Calculated properties

* Sr6SiGeO2 in Pmma, +0.8% biaxial strain in the (001) plane: DFT (PBE) strain energy E_s 0.918 meV atom⁻¹, mean in-plane normal stress in the tension-positive convention 0.723 GPa
* Si3CGe2 in Imm2, +2% uniaxial strain along [010]: DFT (PBE) volume per atom 17.6 Å3/atom
* Ti2AlN MAX phase, -0.5% biaxial strain in the (10-10) plane: DFT (PBE) DOS near E_F (about ±0.2 eV) 0.463 states/eV per atom
* CsRbSc2Se4 in C2/m: DFT-LDA calculated direct gap E_g,dir 1.400 eV
* Pb2ZrSnO6 in I4mm: PET-OMAD-S (machine-learned potential) volume per atom 14.0 Å3/atom
* AgCuGa2O4 in P-6m2: PW91 (remark: doubtful) hole conductivity effective mass (directional harmonic mean) 4.815 m₀
* PbSnBr6 in R3: PBEsol+D3(BJ) hole conductivity effective mass (directional harmonic mean) 1.347 m₀
* HfNb3O8 in Immm, -3% biaxial strain in the (001) plane: DFT (PBE) volume per atom 11.6 Å3/atom
* Pb2HfNbO6 in P4/mmm, +0.5% uniaxial strain along [001]: DFT (PBEsol) volume per atom 13.6 Å3/atom
* C15 LaMg2: rSCAN DOS near E_F (about ±0.2 eV) 0.793 states/eV per atom
* Fe3Co10Pt in P3m1: r2SCAN meta-GGA DOS near E_F (about ±0.4 eV) 0.854 states/eV per atom, spin polarization near the Fermi level -69.56 %, largest atomic spin magnetic moment 2.796 Bohr magnetons
* Mg4ZrTiO8 in C2/m, +1.5% uniaxial strain along [001]: DFT (PBEsol) volume per atom 11.3 Å3/atom